Simulation summary

[r2SCAN] Hf3AsSe2 (space group P-62m): r2SCAN electron-phonon resistivity at room temperature in the lowest-resistivity direction = 27.98 uOhm cm, resistivity ratio of the least conductive to the most conductive direction at the r2SCAN level = 3.18, phonon-limited resistivity at 77 K from the Ziman formula (r2SCAN) = 6.03 uOhm cm, r2SCAN phonon-limited TCR at room temperature = 0.358 % per K, τ_Drude(300 K) = 11.5 fs, r2SCAN plasma frequency = 3.43 eV
[r2SCAN] Au2 K1 (space group Fd-3m): r2SCAN electron-phonon resistivity at room temperature in the lowest-resistivity direction = 23.33 uOhm cm, resistivity ratio of the least conductive to the most conductive direction at the r2SCAN level = 1.00, phonon-limited resistivity at 77 K from the Ziman formula (r2SCAN) = 5.46 uOhm cm, r2SCAN phonon-limited TCR at room temperature = 0.338 % per K, τ_Drude (300 K, r2SCAN) = 8.1 fs, r2SCAN plasma frequency = 5.08 eV
[r2SCAN] H4 Ni1 Sm1 (space group Cmcm): r2SCAN electron-phonon resistivity at room temperature in the lowest-resistivity direction = 31.97 uOhm cm, resistivity ratio of the least conductive to the most conductive direction at the r2SCAN level = 1.49, phonon-limited resistivity at 77 K from the Ziman formula (r2SCAN) = 6.52 uOhm cm, temperature coefficient of resistivity (TCR) due to electron-phonon scattering at room temperature = 0.424 % per K, τ_Drude (300 K, r2SCAN) = 8.9 fs, r2SCAN plasma frequency = 3.73 eV
[r2SCAN] Sm2BiTe (space group R-3m): r2SCAN electron-phonon resistivity at room temperature in the lowest-resistivity direction = 27.17 uOhm cm, resistivity ratio of the least conductive to the most conductive direction at the r2SCAN level = 1.10, phonon-limited resistivity at 77 K from the Ziman formula (r2SCAN) = 6.08 uOhm cm, r2SCAN phonon-limited TCR at room temperature = 0.343 % per K, τ_Drude (300 K, r2SCAN) = 8.9 fs, r2SCAN plasma frequency = 4.36 eV
[r2SCAN] O6 Pb1 W2 (space group Fm-3m): r2SCAN electron-phonon resistivity at room temperature in the lowest-resistivity direction = 10.02 uOhm cm, resistivity ratio of the least conductive to the most conductive direction at the r2SCAN level = 1.00, phonon-limited resistivity at 77 K from the Ziman formula (r2SCAN) = 0.89 uOhm cm, r2SCAN phonon-limited TCR at room temperature = 0.492 % per K, τ_Drude(300 K) = 18.1 fs, r2SCAN plasma frequency = 5.20 eV
[r2SCAN] Be8BC3 (space group Pm-3m): r2SCAN electron-phonon resistivity at room temperature in the lowest-resistivity direction = 9.61 uOhm cm, resistivity ratio of the least conductive to the most conductive direction at the r2SCAN level = 1.00, phonon-limited resistivity at 77 K from the Ziman formula (r2SCAN) = 0.08 uOhm cm, temperature coefficient of resistivity (TCR) due to electron-phonon scattering at room temperature = 0.685 % per K, τ_Drude (300 K, r2SCAN) = 20.3 fs, r2SCAN plasma frequency = 5.01 eV
[r2SCAN] Be1 C1 Hf1 (space group P63/mmc): r2SCAN electron-phonon resistivity at room temperature in the lowest-resistivity direction = 6.93 uOhm cm, resistivity ratio of the least conductive to the most conductive direction at the r2SCAN level = 1.22, resistivity due to phonon scattering at 77 K, calculated with Ziman's formula = 0.70 uOhm cm, r2SCAN phonon-limited TCR at room temperature = 0.454 % per K, τ_Drude (300 K, r2SCAN) = 29.5 fs, r2SCAN plasma frequency = 4.74 eV
[r2SCAN] Au3 Hf1 Pd2 (space group C2/m): r2SCAN electron-phonon resistivity at room temperature in the lowest-resistivity direction = 16.99 uOhm cm, resistivity ratio of the least conductive to the most conductive direction at the r2SCAN level = 1.45, phonon-limited resistivity at 77 K from the Ziman formula (r2SCAN) = 4.13 uOhm cm, r2SCAN phonon-limited TCR at room temperature = 0.343 % per K, τ_Drude (300 K, r2SCAN) = 13.1 fs, r2SCAN plasma frequency = 4.37 eV
[r2SCAN] C2 Hf3 O1 (space group C2/m): r2SCAN electron-phonon resistivity at room temperature in the lowest-resistivity direction = 16.45 uOhm cm
[r2SCAN] Au1 Mg1 Sb1 (space group F-43m): r2SCAN electron-phonon resistivity at room temperature in the lowest-resistivity direction = 26.98 uOhm cm, resistivity ratio of the least conductive to the most conductive direction at the r2SCAN level = 1.00, phonon-limited resistivity at 77 K from the Ziman formula (r2SCAN) = 5.14 uOhm cm, r2SCAN phonon-limited TCR at room temperature = 0.351 % per K, τ_Drude (300 K, r2SCAN) = 29.0 fs, r2SCAN plasma frequency = 2.50 eV
[r2SCAN] Ag1 Dy2 Rh1 (space group Fm-3m): r2SCAN electron-phonon resistivity at room temperature in the lowest-resistivity direction = 14.99 uOhm cm, resistivity ratio of the least conductive to the most conductive direction at the r2SCAN level = 1.00, phonon-limited resistivity at 77 K from the Ziman formula (r2SCAN) = 3.24 uOhm cm, r2SCAN phonon-limited TCR at room temperature = 0.342 % per K, τ_Drude (300 K, r2SCAN) = 10.6 fs, r2SCAN plasma frequency = 5.54 eV
[r2SCAN] PbW4O12 (space group Im-3m): r2SCAN electron-phonon resistivity at room temperature in the lowest-resistivity direction = 14.62 uOhm cm
[r2SCAN] LiPd2Cu2 (space group I4/mmm): r2SCAN electron-phonon resistivity at room temperature in the lowest-resistivity direction = 3.15 uOhm cm, resistivity ratio of the least conductive to the most conductive direction at the r2SCAN level = 1.17, phonon-limited resistivity at 77 K from the Ziman formula (r2SCAN) = 0.58 uOhm cm, r2SCAN phonon-limited TCR at room temperature = 0.364 % per K, τ_Drude (300 K, r2SCAN) = 38.0 fs, r2SCAN plasma frequency = 6.24 eV
[r2SCAN] B2 C2 Zr3 (space group R-3m): r2SCAN electron-phonon resistivity at room temperature in the lowest-resistivity direction = 12.50 uOhm cm, resistivity ratio of the least conductive to the most conductive direction at the r2SCAN level = 1.10, phonon-limited resistivity at 77 K from the Ziman formula (r2SCAN) = 0.67 uOhm cm, r2SCAN phonon-limited TCR at room temperature = 0.516 % per K, τ_Drude (300 K, r2SCAN) = 23.3 fs, r2SCAN plasma frequency = 3.97 eV
[r2SCAN] Al4 Be16 Rh3 Ru1 (space group P-43m): r2SCAN electron-phonon resistivity at room temperature in the lowest-resistivity direction = 15.88 uOhm cm, resistivity ratio of the least conductive to the most conductive direction at the r2SCAN level = 1.00, phonon-limited resistivity at 77 K from the Ziman formula (r2SCAN) = 0.71 uOhm cm, temperature coefficient of resistivity (TCR) due to electron-phonon scattering at room temperature = 0.535 % per K, τ_Drude (300 K, r2SCAN) = 32.6 fs, r2SCAN plasma frequency = 3.07 eV
[r2SCAN] Ac2 Ag3 Al5 (space group P4mm): r2SCAN electron-phonon resistivity at room temperature in the lowest-resistivity direction = 21.60 uOhm cm, resistivity ratio of the least conductive to the most conductive direction at the r2SCAN level = 1.85, phonon-limited resistivity at 77 K from the Ziman formula (r2SCAN) = 4.69 uOhm cm, r2SCAN phonon-limited TCR at room temperature = 0.356 % per K, τ_Drude (300 K, r2SCAN) = 9.7 fs, r2SCAN plasma frequency = 4.45 eV